Calculated properties

NbCsS₃ (P2₁/m, No. 11); hybrid DFT (HSE06); computed minimum direct energy gap: 1.53 eV; computed band gap with SOC: 1.46 eV